First-principles data

The band of the Si-O stretch of OH bonded to Hf and Si (mixed with the motion of the slab's own bonds; one mode per cell) at the reacting site before the step O-HfCl3* + H2O → O-HfCl2(OH)* + HCl (earlier: HfCl4 binds at O-H and loses Cl as HCl) on α-cristobalite SiO2(101) with 4.9 single silanols per nm² (1.6 nm² cell) was studied in PBEsol, where its average length of the bonds undergoing the stretching vibration equals 1.685 angstrom.